Computed values

Mg3CdS4 (space group P-43m) was studied in Meep, on r2SCAN+rVV10 with the gap of HSE06, where its efficiency of a flat lens's zone at 532 nm equals 33.4 %.
La2ReO5 (space group I4/m) was studied in Meep, on r2SCAN+rVV10 with the gap of HSE06, where its efficiency of a flat lens's zone at 532 nm equals 44.6 %.
TiO2(B) (space group C2/m) was studied in Meep, on r2SCAN with the gap of HSE06, where its efficiency of a flat lens's zone at 532 nm equals 46.1 %.
chalcopyrite copper gallium telluride (space group I4̄2d, no. 122) was studied in Meep, on r2SCAN with the gap of HSE06, where its efficiency of a flat lens's zone at 532 nm equals 10.1 %.
BaZn₇O₈ (space group P3m1, no. 156) was studied in Meep, on r2SCAN with the gap of HSE06, where its efficiency of a flat lens's zone at 532 nm equals 31.6 %.
CaPbZr2O6 (space group Pmc21) was studied in Meep, on r2SCAN with the gap of HSE06, where its efficiency of a flat lens's zone at 532 nm equals 42.8 %.
Within Meep, on r2SCAN with the gap of HSE06, Cu2MoO5 (space group C2/m) is found to have an efficiency of a flat lens's zone at 532 nm of 43 %.
glaserite-type thallium(I) molybdate (space group P3̄m1, no. 164) was studied in Meep, on r2SCAN+rVV10 with the gap of HSE06, where its efficiency of a flat lens's zone at 532 nm equals 44.1 %.
ordered In₁.₅Ga₀.₅O₃ (space group R3̄, no. 148) was studied in Meep, on r2SCAN with the gap of HSE06, where its efficiency of a flat lens's zone at 532 nm equals 27.2 %.
Within Meep, on r2SCAN with the gap of HSE06, LiNbO3-type ZnSnO3 (space group R3c) is found to have an efficiency of a flat lens's zone at 532 nm of 26.9 %.
LiBS₃ (space group P2₁/c, no. 14) was studied in Meep, on r2SCAN+rVV10 with the gap of HSE06, where its efficiency of a flat lens's zone at 532 nm equals 41.2 %.
fersmite (calcium metaniobate) was studied in Meep, on r2SCAN with the gap of HSE06, where its efficiency of a flat lens's zone at 532 nm equals 34.8 %.
Bi₇Ta₃O₁₈ (space group C2/m, no. 12) was studied in Meep, on r2SCAN with the gap of HSE06, where its efficiency of a flat lens's zone at 532 nm equals 53.4 %.
Within Meep, on r2SCAN with the gap of HSE06, KNaTeO₃ (space group P3̄, no. 147) is found to have an efficiency of a flat lens's zone at 532 nm of 14.9 %.
orthorhombic dicalcium silicide was studied in Meep, on r2SCAN+rVV10 with the gap of HSE06, where its efficiency of a flat lens's zone at 532 nm equals 11.3 %.
lithium zirconium nitride (Li₂ZrN₂) (space group P3̄m1, no. 164) was studied in Meep, on r2SCAN with the gap of HSE06, where its efficiency of a flat lens's zone at 532 nm equals 69.6 %.